First-principles data

Q: What does r²SCAN+rVV10 with HSE06 band edges give for the Rh(111)/KCl(001) (rock salt structure) interface?
A: The n-type Schottky barrier is 2.86 eV.

Q: What does r²SCAN+rVV10 give for a t-ZrO2(001)/cubic MnS(100) stack?
A: The W_sep is 1.50 J/m2, the shortest interfacial contact distance is 2.04 Å and the interface dipole Δ is 0.451 eV.